DFT results

Within DD-PBE0 on HSE06 geometries, the lithium-calcium pair ($\mathrm{Li_{i}}$–$\mathrm{Ca_{Ga}}$) in wurtzite GaN (P6$_3$mc) (charge +1, spin 1/2, about Cs symmetry, nucleus: Ga with 4 N at 1.91 to 2.00 Å, 2.0 Å from the atom with the most spin) (remark: the isotropic part lacks core polarization) is found to have a ⁶⁹Ga isotropic hyperfine coupling of -65.1 MHz and a dipolar hyperfine coupling T(⁶⁹Ga) (A∥ = A$_{iso}$ + 2T) of -2.26 MHz.
An oxygen divacancy ($\mathrm{v_{O}}$–$\mathrm{v_{O}}$) in beta-Ga$_2$O$_3$ (charge +1, spin 1/2, on the O site with 3 Ga at a mean 1.91 Å and the O site with 3 Ga at a mean 1.87 Å, about C1 symmetry, nucleus: Ga with 5 O at 1.91 to 2.04 Å, 3.34 Å from the atom with the most spin) was studied in DD-PBE0 on HSE06 geometries (remark: this charge is never the stable one; the isotropic part lacks core polarization), where its ⁶⁹Ga isotropic hyperfine coupling equals 232 MHz and its dipolar hyperfine coupling T(⁶⁹Ga) (A∥ = A$_{iso}$ + 2T) equals 13.6 MHz.